An O atom (bonded to 3 In and 1 Zn at 2.12 to 2.28 Å) in amorphous In-Zn oxide (In:Zn = 1:2) (defect-free, quenched sample 6) was studied in LAK on r2SCAN geometries (remark: such values missed their lab check; a learned potential made the glass), where its nuclear quadrupole coupling constant C_Q of ¹⁷O equals -2.64 MHz.

An O atom (bonded to 2 In and 2 Ga; to 2 In and 1 Ga without the defect; 3.13 Å from the defect) at an O vacancy holding one H (charge -1; as H on metal; the missing O was bonded to 2 In, 1 Ga and 1 Zn; nearest metals Zn at 1.8 Å, Ga at 2.0 Å, In at 2.2 Å, In at 2.6 Å and In at 3.3 Å) in amorphous mixed oxide of indium, gallium and zinc in the atomic proportions 3:2:1 was studied in LAK on r2SCAN geometries (remark: such values missed their lab check; a learned potential made the glass; it may ionize in a larger cell; metals trap two of the electrons, and in HSE06 such forms are almost never as stable as charge +1; includes a lasting rearrangement of the glass), where its nuclear quadrupole coupling constant C_Q of ¹⁷O equals 1.50 MHz.

Within LAK on r2SCAN geometries, an O atom (bonded to 4 In; 3.64 Å from the defect) at interstitial H (charge -1; as a hydroxyl; nearest metals Zn at 2.6 Å, In at 2.6 Å, In at 2.7 Å, In at 2.8 Å and In at 2.8 Å) in amorphous In-Zn oxide (In:Zn = 5:1) (remark: such values missed their lab check; a learned potential made the glass; it may ionize in a larger cell; metals trap two of the electrons, and in HSE06 such forms are almost never as stable as charge +1; includes a lasting rearrangement of the glass) is found to have a nuclear quadrupole coupling constant C_Q of ¹⁷O of -1.14 MHz.

Within LAK on r2SCAN geometries, an O atom (bonded to 4 Zn at 1.91 to 2.05 Å) (the higher in coupling of 2 such) in amorphous Ga-Zn oxide (Ga:Zn = 1:5) (defect-free, quenched sample 6) (remark: such values missed their lab check; a learned potential made the glass) is found to have a nuclear quadrupole coupling constant C_Q of ¹⁷O of 3.02 MHz.

An O atom (bonded to 3 Ga and 1 Zn; 2.90 Å from the defect) at an O vacancy (charge 0; the missing O was bonded to 3 Ga and 1 Zn; nearest metals Ga at 1.4 Å, Ga at 1.8 Å, Zn at 2.6 Å, Ga at 2.8 Å and Ga at 3.5 Å) in Ga-Zn-O in the amorphous phase (Ga:Zn at. ratio 5:1) was studied in DFT-r2SCAN (remark: such values missed their lab check; a learned potential made the glass; includes a lasting rearrangement of the glass), where its nuclear quadrupole coupling constant C_Q of ¹⁷O equals 2.82 MHz and its EFG asymmetry parameter η equals 0.80.

Within r2SCAN with semicore states, an O atom (bonded to 2 In and 1 Ga at 1.80 to 2.18 Å) in amorphous In-Ga oxide (In:Ga = 1:5) (defect-free, quenched sample 8) (remark: such values missed their lab check; a learned potential made the glass) is found to have a nuclear quadrupole coupling constant C_Q of ¹⁷O of 3.80 MHz.

An O atom (bonded to 3 In at 2.02 to 2.11 Å) in amorphous mixed oxide of indium, gallium and zinc in the atomic proportions 10:1:1 (defect-free, quenched sample 5) was studied in LAK on r2SCAN geometries (remark: such values missed their lab check; a learned potential made the glass), where its nuclear quadrupole coupling constant C_Q of ¹⁷O equals 4.60 MHz.

An O atom (bonded to 3 In; 3.45 Å from the defect) at an O vacancy (charge 0; the missing O was bonded to 4 In; nearest metals In at 1.8 Å, In at 1.9 Å, In at 2.4 Å, In at 2.5 Å and Ga at 3.5 Å) in In-Ga-O in the amorphous phase (In:Ga at. ratio 2:1) was studied in DFT-r2SCAN (remark: such values missed their lab check; a learned potential made the glass), where its nuclear quadrupole coupling constant C_Q of ¹⁷O equals 3.45 MHz and its EFG asymmetry parameter η equals 0.64.

An O atom (bonded to 2 In, 1 Ga and 1 Zn; to 2 In and 1 Ga without the defect; 2.66 Å from the defect) at interstitial H (charge -1; as H on metal; nearest metals Zn at 1.7 Å, Ga at 1.9 Å, Zn at 2.4 Å, Ga at 2.5 Å and In at 3.4 Å) in amorphous mixed oxide of indium, gallium and zinc in the atomic proportions 1:2:1 was studied in LAK on r2SCAN geometries (remark: such values missed their lab check; a learned potential made the glass; usually not the lowest form at this charge), where its nuclear quadrupole coupling constant C_Q of ¹⁷O equals 4.05 MHz.

An O atom (bonded to 1 In and 3 Zn; 3.44 Å from the defect) at an O vacancy (charge +2; the missing O was bonded to 4 Zn; nearest metals Zn at 2.2 Å, Zn at 2.4 Å, Zn at 2.5 Å, Zn at 2.8 Å and Zn at 3.5 Å) in In-Zn-O in the amorphous phase (In:Zn at. ratio 1:3) was studied in LAK on r2SCAN geometries (remark: such values missed their lab check; a learned potential made the glass; the sign means little, as η is near 1), where its nuclear quadrupole coupling constant C_Q of ¹⁷O equals -2.11 MHz.

Within LAK on r2SCAN geometries, an O atom (bonded to 2 In and 1 Ga; 3.26 Å from the defect) at an O vacancy (charge 0; the missing O was bonded to 3 In and 1 Ga; nearest metals In at 1.7 Å, In at 2.3 Å, Ga at 2.5 Å, Ga at 2.8 Å and In at 2.8 Å) in amorphous In-Ga-Zn oxide (In:Ga:Zn = 2:3:1) (remark: such values missed their lab check; a learned potential made the glass) is found to have a nuclear quadrupole coupling constant C_Q of ¹⁷O of 4.73 MHz.

An O atom (bonded to 1 Ga and 3 Zn; 2.65 Å from the defect) at an O vacancy holding one H (charge +1; as H on metal; the missing O was bonded to 1 Ga and 3 Zn; nearest metals Ga at 1.9 Å, Zn at 2.0 Å, Zn at 2.5 Å, Zn at 2.6 Å and Zn at 3.5 Å) in Ga-Zn-O in the amorphous phase (Ga:Zn at. ratio 1:2) was studied in DFT-r2SCAN (remark: such values missed their lab check; a learned potential made the glass), where its nuclear quadrupole coupling constant C_Q of ¹⁷O equals 1.81 MHz and its EFG asymmetry parameter η equals 0.07.

Within r2SCAN with semicore states, an O atom (bonded to 4 In at 2.16 to 2.26 Å) in amorphous mixed oxide of indium, gallium and zinc in the atomic proportions 2:1:2 (defect-free, quenched sample 5) (remark: such values missed their lab check; a learned potential made the glass; the sign means little, as η is near 1) is found to have a nuclear quadrupole coupling constant C_Q of ¹⁷O of -2.69 MHz.

An O atom (of a hydroxyl; neighbours Zn at 2.04 Å (which has 4 O), Zn at 2.22 Å (5 O), In at 2.52 Å (6 O); H at 0.970 Å; 0.97 Å from the defect) at interstitial H (charge +1; as a hydroxyl; nearest metals Zn at 2.4 Å, Ga at 2.6 Å, Zn at 2.6 Å, Zn at 2.7 Å and In at 2.8 Å) in amorphous mixed oxide of indium, gallium and zinc in the atomic proportions 5:1:6 was studied in HSE06 on r2SCAN geometries (remark: such values missed their lab check; a learned potential made the glass), where its nuclear quadrupole coupling constant C_Q of ¹⁷O equals -6.29 MHz and its EFG asymmetry parameter η equals 0.43.

Within DFT-r2SCAN, an O atom (bonded to 3 In and 1 Ga; 3.71 Å from the defect) at interstitial H (charge +1; as a hydroxyl; nearest metals In at 2.4 Å, Zn at 2.6 Å, In at 2.6 Å, In at 2.9 Å and Ga at 3.0 Å) in amorphous mixed oxide of indium, gallium and zinc in the atomic proportions 3:1:1 (remark: such values missed their lab check; a learned potential made the glass) is found to have a nuclear quadrupole coupling constant C_Q of ¹⁷O of 1.00 MHz and an EFG asymmetry parameter η of 0.49.

Within LAK on r2SCAN geometries, an O atom (bonded to 1 In and 3 Zn; 3.05 Å from the defect) at an O vacancy holding one H (charge -1; as H on metal; the missing O was bonded to 1 In and 3 Zn; nearest metals Zn at 2.0 Å, Zn at 2.2 Å, In at 2.2 Å, Zn at 2.4 Å and Zn at 3.2 Å) in amorphous In-Ga-Zn oxide (In:Ga:Zn = 2:1:3) (remark: such values missed their lab check; a learned potential made the glass; it may ionize in a larger cell; metals trap two of the electrons, and in HSE06 such forms are almost never as stable as charge +1) is found to have a nuclear quadrupole coupling constant C_Q of ¹⁷O of 2.27 MHz.

Within LAK on r2SCAN geometries, an O atom (bonded to 3 Ga at 1.88 to 1.94 Å) (the higher in coupling of 2 such) in amorphous-phase Ga2O3 (defect-free, quenched sample 7) (remark: such values missed their lab check; a learned potential made the glass) is found to have a nuclear quadrupole coupling constant C_Q of ¹⁷O of 6.48 MHz.

An O atom (bonded to 1 In, 1 Ga and 1 Zn; 3.72 Å from the defect) at an O vacancy (charge 0; the missing O was bonded to 2 In and 1 Ga; nearest metals Ga at 1.5 Å, In at 1.7 Å, In at 2.2 Å, Ga at 3.3 Å and Ga at 3.5 Å) in amorphous mixed oxide of indium, gallium and zinc in the atomic proportions 1:1:2 was studied in LAK on r2SCAN geometries (remark: such values missed their lab check; a learned potential made the glass), where its nuclear quadrupole coupling constant C_Q of ¹⁷O equals 3.64 MHz.

Within LAK on r2SCAN geometries, an O atom (bonded to 3 In and 1 Zn at 2.04 to 2.35 Å) in In-Zn-O in the amorphous phase (In:Zn at. ratio 2:1) (defect-free, quenched sample 6) (remark: such values missed their lab check; a learned potential made the glass) is found to have a nuclear quadrupole coupling constant C_Q of ¹⁷O of 1.91 MHz.

Within LAK on r2SCAN geometries, an O atom (bonded to 1 In and 2 Ga at 1.83 to 2.20 Å) in amorphous mixed oxide of indium, gallium and zinc in the atomic proportions 1:4:1 (defect-free, quenched sample 3) (remark: such values missed their lab check; a learned potential made the glass) is found to have a nuclear quadrupole coupling constant C_Q of ¹⁷O of 5.49 MHz.

Within DFT-r2SCAN, an O atom (bonded to 2 Ga and 1 Zn; 3.19 Å from the defect) at an O vacancy (charge 0; the missing O was bonded to 2 Ga and 1 Zn; nearest metals Ga at 1.6 Å, Zn at 1.8 Å, Ga at 2.3 Å, Ga at 2.5 Å and Zn at 3.4 Å) in Ga-Zn-O in the amorphous phase (Ga:Zn at. ratio 2:1) (remark: such values missed their lab check; a learned potential made the glass) is found to have a nuclear quadrupole coupling constant C_Q of ¹⁷O of 4.50 MHz and an EFG asymmetry parameter η of 0.32.

Within HSE06 on r2SCAN geometries, an O atom (bonded to 1 In, 1 Ga and 2 Zn; 3.55 Å from the defect) at interstitial H (charge +1; as a hydroxyl; nearest metals Zn at 2.2 Å, Zn at 2.4 Å, Ga at 2.4 Å, In at 2.7 Å and Zn at 2.8 Å) in amorphous In-Ga-Zn oxide (In:Ga:Zn = 1:3:6) (remark: such values missed their lab check; a learned potential made the glass; the sign means little, as η is near 1) is found to have a nuclear quadrupole coupling constant C_Q of ¹⁷O of 4.49 MHz.

Within DFT-r2SCAN, an O atom (bonded to 2 In, 1 Ga and 1 Zn; to 1 In, 1 Ga and 1 Zn without the defect; 3.15 Å from the defect) at an O vacancy with one H 2.2 Å away (charge -1; as H on metal; the missing O was bonded to 1 In, 1 Ga and 2 Zn; the metals nearest to the vacant site are Ga at 1.7 Å, Zn at 1.8 Å, Zn at 2.3 Å, In at 2.4 Å and Zn at 2.9 Å) in a-InGaZnO4 obtained at a quenching rate of 3 K ps⁻¹ (remark: such values missed their lab check; a learned potential made the glass; metals trap two of the electrons, and in HSE06 such forms are almost never as stable as charge +1) is found to have a nuclear quadrupole coupling constant C_Q of ¹⁷O of 3.04 MHz and an EFG asymmetry parameter η of 0.72.

An O atom (bonded to 2 In and 1 Zn at 1.91 to 2.13 Å) in In-Zn-O in the amorphous phase (In:Zn at. ratio 1:5) (defect-free, quenched sample 5) was studied in r2SCAN with semicore states (remark: such values missed their lab check; a learned potential made the glass), where its nuclear quadrupole coupling constant C_Q of ¹⁷O equals 4.36 MHz.